DFT results

When LiGeSbSe3 in P21 is calculated with r2SCAN+rVV10, the bulk modulus is 27 GPa. When AsZr in P2_13, no. 198 is calculated with DFT (r2SCAN), the density is 7.16 g/cm³, the cohesive energy is 5.37 eV/atom and the states at Fermi level is 0.411 per eV per atom. We ran DFT (r2SCAN) on Mo2NbTi2 in I4/mmm, no. 139 (remark: the magnetic order is undecided) and found that its net magnetic moment is 0.17 μB/atom. When a neutral N vacancy in LaNRuSi in P4/nmm, no. 129 (μ_N at the N-rich limit) is calculated with DFT (r2SCAN), the formation energy is 2.65 eV. We ran the study of a defect (r2SCAN, along one configuration coordinate) on an Ag dopant on a Cd site in CdP4Si2Zn in I-4, no. 82 and found that its defect's Huang-Rhys factor is 3.3 and its room-temperature width of the acceptor's emission band is 0.21 eV. We ran hybrid DFT (HSE06) on As3Cd2PSi2 in C2, no. 5 and found that its computed band gap is 1.72 eV. We ran DFT (r2SCAN) on the (11-26) surface of Mg4NiRh3 in R-3m (no spin) and found that its surface energy is 1.85 J/m2. When BaCuSe2 in P2_1/c, no. 14 is calculated with r2SCAN+rVV10, the bulk modulus is 45 GPa. When the (332) surface of Nb4NiSi in P4/mcc, no. 124 (spin-unpolarized) is calculated with DFT (r2SCAN), the surface energy is 2.58 J/m2. When N2WZn in P6_3mc, no. 186 is calculated with r2SCAN+rVV10, the net magnetic moment is 0.00 μB/atom. When hexagonal GaMnNi in P6_3/mmc, no. 194 is calculated with DFT (r2SCAN), the net magnetic moment is 1.33 μB/atom. When the (20-25) surface of Hf2Ni3Si in R-3m (no spin) is calculated with DFT (r2SCAN), the work function is 3.90 eV. When Zn8Ga15ZrO32 in R-3m is calculated with DFT (PBEsol), the volume is 10.6 Å³/atom. We ran DFT (r2SCAN) on the (031) surface of CoSc2Zr in Pnma, no. 62 (spin-unpolarized) and found that its work function is 3.64 eV. When a neutral O vacancy in O6Pd3PtRb2 in R-3m, no. 166 (μ_O at the O-rich limit) is calculated with DFT (r2SCAN), the formation energy is 2.51 eV. When MnPt2Se6 in C2/m, no. 12 is calculated with hybrid DFT (HSE06), the computed band gap is 0.40 eV.